Simulation summary

1. C20H24N2O10 (P-1): r2SCAN+rVV10 band gap pressure coefficient -142 meV/GPa, calculated band-gap deformation potential dE_g/d ln V 2.71 eV, calculated aV (lowest direct gap) 1.65 eV, incompressibility K 19.1 GPa
2. Ca2Rh4GaGe3 (P-4m2): DFT (r2SCAN) optical dielectric constant (real part, 633 nm) -7.2, imaginary permittivity ε″ at 633 nm 15
3. (NH4)4HgBr6 (P4/mnc): r2SCAN+rVV10 Vzz at the N nucleus 0.28 ×10²¹ V/m², asymmetry parameter η of the N EFG tensor 0.88, absolute value of the nuclear quadrupole coupling constant of nitrogen 0.138 MHz, highest zero-field quadrupole resonance frequency of the N nuclei 0.133 MHz
4. LaRhPtGe2 (P4/nmm): DFT (r2SCAN) enthalpy of formation -1.03 eV atom⁻¹
5. Ca5SiO4(AsO4)2 (P2_12_12_1): DFT (r2SCAN) shortest Si–O bond length 1.63 angstrom, shortest As–O bond length 1.68 angstrom, shortest Ca–O bond length 2.25 angstrom
6. LaZrTaN3 (P21/m): DFT (r2SCAN) n(Ta 5d) per atom summed over filled states 3.2, EF-referenced center of mass of the occupied Ta 5d partial DOS -3.54 eV, n(N 2p) per atom summed over filled states 4.0, EF-referenced center of mass of the occupied N 2p partial DOS -4.34 eV
7. LaPtCuGe2 (I-4m2): DFT (r2SCAN) D(EF) 0.36 per eV per atom
8. BaAu2Te2 (Pnma): r2SCAN + SOC magnitude of the valence-band spin splitting 0.00 meV, valence-band spin-splitting coefficient α 0.00 eV Å, spin splitting of the conduction band 0.00 meV, CB spin-splitting coefficient α 0.00 eV Å
9. Y2TiMoO8 (I-4): r2SCAN + SOC r²SCAN energy gap with spin-orbit interaction 2.77 eV
10. MgAl2GeO6 (C2/c): DFT (r2SCAN) shortest Ge–O bond length 1.74 angstrom, shortest Al–O bond length 1.76 angstrom, shortest Mg–O bond length 2.13 angstrom
11. Ti3Mo (Fm-3m): DFT (r2SCAN) orbital-resolved DOS at EF for Ti 3d (eV⁻¹ per Ti atom) 1.15, orbital-resolved DOS at EF for Mo 4d (eV⁻¹ per Mo atom) 0.84
12. NiFeSi2O6 (C2/c): r2SCAN+U mh* (∥ c) 35 m₀
13. Y2CrZnC (P4/mmm): DFT (r2SCAN) enthalpy of formation -0.34 eV atom⁻¹
14. Rb2DyYTe4 (P2/m): hybrid DFT (HSE06) (remark: 4f levels left out) calculated lowest direct bandgap 1.97 eV, calculated band gap with SOC 1.67 eV, calculated minimum vertical band gap in the presence of SOC 1.67 eV
15. Sc2Fe3Ru (P6_3/mmc): DFT (r2SCAN) avg. Im ε_inter for λ from 800 to 2500 nm 47
16. Co3NbO8 (P1): r2SCAN+U shifted to the HSE06 gap static refractive index n(0) 2.69, optical permittivity ε_opt 7.26, optical constant n at 589 nm 3.07, Δn(λ → ∞) 0.230, Δn(589 nm) 0.362, direct optical absorption onset E_onset at 1 μm⁻¹ 2.32 eV
17. ScNbPt6 (P4/mmm): DFT (r2SCAN) orbital-resolved DOS at EF for Sc 3d (eV⁻¹ per Sc atom) 0.030, orbital-resolved DOS at EF for Nb 4d (eV⁻¹ per Nb atom) 0.65, orbital-resolved DOS at EF for Pt 5d (eV⁻¹ per Pt atom) 0.079
18. C5H6FN3O3 (P2_1/m): r2SCAN+rVV10 46 component of the elastic stiffness tensor in Voigt notation 0.0 GPa
19. LaCu4Ga6 (P-6m2): DFT (r2SCAN) spectral width of the hyperbolic regime 0.00 eV, avg. Im ε_inter for λ from 800 to 2500 nm 61
20. V6RhIr (Pm-3): DFT (r2SCAN) D(EF) 0.48 per eV per atom
21. AgGa3Al12 (P4/mmm): DFT (r2SCAN) 450 nm reflectance 92 %, 550 nm reflectance 93 %, 633 nm reflectance 93 %, 650 nm reflectance 93 %
22. Ca2MnWO6 (R3): r2SCAN+U AFM–PM transition temperature TN 5.5 K, T_ord (mean field) 10 K, Weiss temperature θW -34 K, magnon bandwidth 2.3 meV, max. magnon speed 1.6 km/s, min. magnon speed 0.52 km/s [lab value: Ca2MnWO6 (B-site ordered perovskite, P21/c): Néel temperature = 16 K]
23. Ta2Cr3Si (P63/mmc): DFT (r2SCAN) lightness (L*) 82, a* (CIELAB colour) 0.00, b* 1, chroma C* 1
24. LaPd7Bi2 (I4/mmm): DFT (r2SCAN) shortest Pd–Bi bond length 2.78 angstrom, shortest La–Pd bond length 2.90 angstrom
25. TiCoZn2 (P2_1/m): DFT (r2SCAN) n(Ti 3d) per atom summed over filled states 3.2, EF-referenced center of mass of the occupied Ti 3d partial DOS -1.78 eV, n(Co 3d) per atom summed over filled states 7.9, EF-referenced center of mass of the occupied Co 3d partial DOS -2.27 eV, n(Zn 3d) per atom summed over filled states 9.9, EF-referenced center of mass of the occupied Zn 3d partial DOS -7.48 eV
26. Ni2Ru2Ir5 (P-1), 99Ru Mössbauer spectrum: DFT (r2SCAN) isomer shift at Ru nuclei with respect to a metallic Ru absorber -0.08 mm/s, e²qQ for Ru 0.18 mm/s, Vzz at the Ru nucleus 2.31 ×10²¹ V/m², asymmetry parameter η of the Ru EFG tensor 0.10
27. Co5Ge2 (P6_3cm): DFT (r2SCAN) D(EF) 0.81 per eV per atom
28. Ag2Cr3TaS8 (Pmna): DFT (r2SCAN) hole effective mass along [010] 0.32 m₀, mh* (∥ c) 0.95 m₀, hole effective mass along a 2.3 m₀
29. Sc5Au4Ga (P4/mmm): DFT (r2SCAN) ratio of absorption cross-section to particle volume for a small sphere suspended in water at wavelengths of 400 to 700 nm 23 μm²/μm³, ratio of absorption cross-section to particle volume for a small sphere suspended in water at wavelengths of 700 to 1350 nm 8.7 μm²/μm³
30. Mg31NiO32 (Pm-3m): r2SCAN+U energy above hull (E_hull) 1 meV/atom, theoretical density 3.70 g cm⁻³
31. Ba2Pd4Si3 (Cmce): DFT (r2SCAN) ωp 2.96 eV, square root of the mean-square Fermi velocity 3.95 ×10⁵ m/s, ρλ 24.4 ×10⁻¹⁶ Ω m², smallest principal plasma frequency 1.88 eV, largest principal value of ωp 3.63 eV, resistivity scaling figure of merit ρλ for the best axis 16.9 ×10⁻¹⁶ Ω m²
32. Ba3U4N9 (R-3m): DFT (r2SCAN) mean atomic volume 17.2 Å3/atom